Q: What does PBE0 give for orthorhombic gallium(III) selenide?
A: The theoretical E_gap is 2.24 eV.
Experiment gives Ga2Se3 (β, Cc) a band gap of 1.96 eV (300 K, indirect, electroabsorption).

Q: What does PBEsol on HSE06 bands+SOC give for GaAl2BN4 in I-4?
A: The electron mobility (directional average, 300 K) is 593.6 cm2/V·s, the ab-plane electron mobility μ_e at room temperature is 668.8 cm2/V·s, the electron mobility along the c axis at room temperature is 443.2 cm2/V·s, the directionally averaged hole mobility at room temperature is 81.63 cm2/V·s, the basal-plane μ_p at room temperature is 82.23 cm2/V·s and the μ_h,c (300 K) is 80.45 cm2/V·s.

Task: estimate the PET-OMAD-S (machine-learned potential) result for RhAgCdH6 in F-43m, #216.
Answer: longitudinal sound velocity v_l (polycrystalline) 3.759 km/s, speed of sound (shear waves, polycrystal) 1.524 km/s and Debye temperature derived from elastic moduli 251.7 K

Q: What does PET-MAD-S 1.6+D3(BJ) (machine-learned potential) give for ordered Y2GeBr1.5Cl0.5 in Cm, #8?
A: The volume per atom is 28.1 Å³ per atom.

Task: estimate the rev-vdW-DF2 result for SnHfS4 in P-3m1, #164 (+1.5% biaxial strain in the (0001) plane).
Answer: volume per atom 23.2 Å³ per atom

Task: estimate the DFT-r2SCAN result for CdBaO2 in Pnma, #62 (on the lattice of SrCdO2).
Answer: average nearest-neighbour interatomic distance 2.302 Å and average nearest-neighbor distance at the 7-coordinate Ba site 2.659 Å

Q: What does DFT-PBEsol give for AlY3Mg2 in P-3m1, #164 (remark: without LO-TO splitting)?
A: The maximum zone-center phonon frequency (no LO-TO splitting) is 242 cm-1.

Q: What does DFT-HSE06 give for NiPt2Ru3 in P4/mmm, #123 (+1.5% biaxial strain in the (100) plane, other dimensions held)?
A: The theoretical E_gap is 0.00 eV.

Q: What does PET-OMAD-S (machine-learned potential) give for half-Heusler LaPtBi in F-43m?
A: The volume per atom is 27.2 Å³ per atom.

Q: What does DFT-HSE06 give for Hg3Zn3SeTe5 in P3m1 (at 1.5 GPa)?
A: The theoretical E_gap is 0.39 eV.

Q: What does TASK give for FeInB2O6 in R-3, #148 (-1% uniaxial strain along [11-20]) (remark: not the ground state)?
A: The maximum spin magnetic moment on a single atom is 4.318 μ_B.

Task: estimate the DFT-r2SCAN result for Al4C2SSe in I-4 (+3.6% shear strain between [100] and [001]).
Answer: low-frequency dielectric constant 10.4

Task: estimate the DFT (LDA) result for PbB2ZrS3O3 in P1.
Answer: ΔH_f -1.78 eV/atom

Q: What does DFT-r2SCAN give for Zn4CaO5 in I4/mmm, #139?
A: The volume per atom is 10.6 Å³ per atom.

Q: What does HISS give for W3Nb2Zr in P4/mmm, #123?
A: The lowest ω_opt(Γ) (< 0 if imaginary) is 48.55 cm-1.

Q: What does MACE-MPA-0 (machine-learned potential) give for AlCu2Ba in C2/m, #12?
A: The volume per atom is 23.4 Å³ per atom.

Q: What does DFT-PBEsol give for La6InAgZn4 in I4/mmm?
A: The ΔH_f is -0.30 eV/atom.

Task: estimate the DFT-HSE06 result for Ti4CN3 in P2/m, #10.
Answer: volume per atom 9.5 Å³ per atom

Task: estimate the DFT-r2SCAN result for LiNbO3-type zinc metatitanate in R3c, #161.
Answer: energy per atom referenced to the R-3 structure 26.11 meV/atom

Task: estimate the DFT-r2SCAN result for Ga4MgP4S in R3m, #160.
Answer: volume per atom 20.8 Å³ per atom

Q: What does DFT-r2SCAN give for CoZr2As4 in P-4m2, #115?
A: The crystal density is 7.151 g cm⁻³, the average nearest-neighbour interatomic distance is 2.544 Å, the a-axis lattice constant is 3.851 Å, the lattice constant c is 8.474 Å and the average nearest-neighbor distance at the 4-coordinate Co site is 2.237 Å.

Task: estimate the DFT (LDA) result for fluorite-type cobalt disilicide in Fm-3m, #225 (+6.75% shear strain between [110] and [001]).
Answer: lowest ω_opt(Γ) (< 0 if imaginary) 326.7 cm-1

Task: estimate the DFT-PBEsol result for sodium hydrogen selenide in Ama2, #40.
Answer: ΔH_f -0.57 eV/atom
Experiment gives NaHSe (II, R-3m) a formation enthalpy of -0.402 eV/atom.

Task: estimate the PET-OMat-S (machine-learned potential) result for MgSc2Ba in Fm-3m, #225.
Answer: ΔH_f 0.35 eV/atom

Q: What does DFT-PBEsol give for HgNa2SiS3Se in Cm, #8?
A: The theoretical E_gap is 1.06 eV.

Q: What does r2SCAN+rVV10 give for Hf6N2O in P-31m, #162 (at 7.5 GPa)?
A: The density of electronic states g(E) within roughly 0.2 eV on either side of the Fermi level is 0.620 states/eV per atom.

Q: What does DFT-r2SCAN give for Ni7Al in I4/mmm (remark: without LO-TO splitting)?
A: The maximum zone-center phonon frequency (no LO-TO splitting) is 342 cm-1.

Q: What does r2SCAN+D3(BJ) give for HOF in P212121, #19 (at 1 GPa)?
A: The lowest ω_opt(Γ) (< 0 if imaginary) is 90.26 cm-1.

Q: What does DFT-r2SCAN give for Co4CuNb in F-43m, #216?
A: The lowest ω_opt(Γ) (< 0 if imaginary) is 105.2 cm-1.

Q: What does DFT (LDA) give for Fe2CoIr6 in P-31m (+4.5% biaxial strain in the (0001) plane)?
A: The net magnetic moment μ is 0.69 Bohr magnetons per atom.

Task: estimate the DFT-r2SCAN result for Al4Ga2N5As in Cm, #8.
Answer: a-axis lattice constant 17.23 Å, unit cell dimension b 3.259 Å, lattice constant c 5.266 Å, crystal density 4.406 g cm⁻³, average nearest-neighbour interatomic distance 1.939 Å and cell angle beta (conventional cell) 90.41 deg

Q: What does DFT-r2SCAN give for VTl3Se4 in I-43m, #217 (+3% biaxial strain in the (111) plane)?
A: The strain-induced change in total energy is 4.061 meV/atom and the mean biaxial stress (tension positive) is 0.760 GPa.